DFT results

Au2AlTe3 in #9 by r²SCAN+rVV10 → Au 5d electron count per atom (filled states) 9.7, band center ε_5d − EF of occupied Au states -4.07 eV, Al 3p electron count per atom (filled states) 1.8, Te 5s electron count per atom (filled states) 1.7, band center ε_5s − EF of occupied Te states -11.75 eV, Te 5p electron count per atom (filled states) 4.4
Ba2Pt4SnAs3 in #115 by r²SCAN → Ba 5p electron count per atom (filled states) 6.0, band center ε_5p − EF of occupied Ba states -13.25 eV, Pt 5d electron count per atom (filled states) 9.1, band center ε_5d − EF of occupied Pt states -3.37 eV, Sn 5s electron count per atom (filled states) 1.6, band center ε_5s − EF of occupied Sn states -7.55 eV